Computed values

Ba2CuO2I (space group Pmmn, #59), gap: HSE06, wavelength: 589, thickness: 500 by an independent-particle absorption spectrum (r2SCAN+rVV10, shifted to HSE06's gap) => Abbe number 22.4
Cd(IO3)2 (space group C2/c), gap: HSE06, wavelength: 589, thickness: 500 by an independent-particle absorption spectrum (r2SCAN+rVV10, shifted to HSE06's gap) => Abbe number 23.4
MgAl2S4 (space group I-4), gap: HSE06, wavelength: 589, thickness: 500 by an independent-particle absorption spectrum (r2SCAN, shifted to HSE06's gap) => Abbe number 26.0
delafossite CuAlO2 (space group R-3m), gap: HSE06, wavelength: 589, thickness: 500 by an independent-particle absorption spectrum (r2SCAN, shifted to HSE06's gap) => Abbe number 14.7